* cubic In$_2$O$_3$, Al atom occupying an In lattice site complexed with a Zr atom occupying an In lattice site (Al$_\text{In}$–Zr$_\text{In}$), charge +1, on the In site with 6 O at 2.18 Å and the In site with 6 O at 2.13 to 2.23 Å: DFT (r2SCAN) (remark: such values missed their lab check, which had only other elements) initial-state shift in In 3d core-electron binding energy (ΔCEBE) from its perfect-crystal value, for a single atom 2.7 Å from the defect center 0.41 eV, initial-state shift in In 3d core-electron binding energy (ΔCEBE) from its perfect-crystal value, for a single atom 3.8 Å from the defect center 0.29 eV, initial-state shift in In 3d core-electron binding energy (ΔCEBE) from its perfect-crystal value, for a single atom 3.9 Å from the defect center 0.47 eV, initial-state shift in In 3d core-electron binding energy (ΔCEBE) from its perfect-crystal value, for a single atom 4.4 Å from the defect center 0.24 eV, initial-state shift in In 3d core-electron binding energy (ΔCEBE) from its perfect-crystal value, for a single atom 4.6 Å from the defect center 0.24 eV, initial-state shift in In 3d core-electron binding energy (ΔCEBE) from its perfect-crystal value, for a single atom 5.3 Å from the defect center 0.42 eV